arsenic sulfoiodide (space group P2<sub>1</sub>/m), lattice fixed to that of AsSBr by MACE-MPA-0+D3(BJ) (machine-learned potential) (remark: without LO-TO splitting) => ω<sub>max</sub>(Γ) 313 cm^-1
Sc<sub>3</sub>Ru<sub>2</sub>Al (space group P4/mmm) by PBEsol (remark: without LO-TO splitting) => ω<sub>max</sub>(Γ) 329 cm^-1